Simulation summary

Task: estimate the r2SCAN result for a neutral H interstitial in Pt2S2SeTe (space group P3m1) (36-atom cell, from the pure elements) (remark: doubtful: it includes the strain energy of another functional's geometry).
Answer: defect formation energy 0.58 eV

Q: What does PBEsol give for a neutral vacant Pd site in Co3 Ni3 Pd1 (space group R3, rhombohedral) (28-atom cell, from the pure elements)?
A: The defect formation energy is 1.87 eV.

Q: What does HSE06 give for a neutral Te vacancy (next to 2 Pb and 4 Sn) in Pb4Sn3Te7 (space group P-1) (28-atom cell, from the pure elements) (remark: doubtful: it includes the strain energy of another functional's geometry)?
A: The defect formation energy is 2.27 eV.

Task: estimate the LDA result for a neutral vacant Na site in Ag1 Na1 Se4 Y2 (space group P2/m, monoclinic) (32-atom cell, from the pure elements) (remark: doubtful: it includes the strain energy of another functional's geometry).
Answer: defect formation energy 2.96 eV